First-principles data

Task: estimate the r²SCAN result for Nd4MnOSe6 (space group P6_3mc, No. 186).
Answer: mean vibrational wavenumber of the Nd sublattice 106 cm-1, mean vibrational wavenumber of the Mn sublattice 126 cm-1, mean vibrational wavenumber of the O sublattice 374 cm-1 and mean vibrational wavenumber of the Se sublattice 132 cm-1

Task: estimate the r²SCAN result for Nd2MgIrO6 (space group P21/c).
Answer: E_form -2.73 eV/atom

Q: What does r²SCAN give for Sr2Pd2Al (space group Fdd2, No. 43)?
A: The electrical resistivity at 300 K is 76.0 uOhm cm.

Q: What does r²SCAN with spin–orbit coupling give for Cu2CdSiS4 (space group I-42m)?
A: The Seebeck coefficient S (undoped, DOS scattering, 900 K) is -746 μV/K.

Task: estimate the HSE06 with spin–orbit coupling result for Cu2CdGeSeS3 (space group Cm).
Answer: undoped thermopower at 900 K with ∇T along the direction of best electrical conduction -479 μV/K, undoped Seebeck coefficient along the second-best conducting direction at 900 K -398 μV/K and 900 K undoped thermopower along the axis of third-highest σ -512 μV/K

Q: What does r²SCAN+U give for NiSb2O6 (space group P42/mnm) (at 300 K)?
A: The median phonon MFP for thermal transport is 98 nm, the κ-weighted median phonon speed is 3.8 km s⁻¹ and the median phonon lifetime (heat-carrying modes) is 23 ps.

Task: estimate the r²SCAN with spin–orbit coupling result for AgIn(SeO4)2 (space group C2/m, No. 12) (remark: The undoped crystal's own electrons and holes change the coefficient by 10 μV/K or more up to 10¹⁸ per cm³ at 900 K, and the second set's often at heavier doping and lower temperature too. Those values hang on the gap, and on giving electrons and holes the same relaxation time. r2SCAN usually makes a gap too narrow. HSE06 gives these bands a gap of 2.76 eV; The holes are so heavy that they may hop rather than move in bands, which the calculation assumes).
Answer: thermopower S (undoped, T = 900 K) -757 μV/K

Task: estimate the PBEsol with spin–orbit coupling result for InSb2Te4 (space group R-3m, No. 166).
Answer: Drude plasma energy 3.9 eV, ⟨v_F²⟩^(1/2) 0.57 ×10⁶ m/s, ħω_ln 8.5 meV, ħω̄_2 9.8 meV, Eliashberg function moment 2∫ω α²F(ω) dω 91 meV² and phonon energy ħω where cumulative λ(ω) reaches λ/2 9.7 meV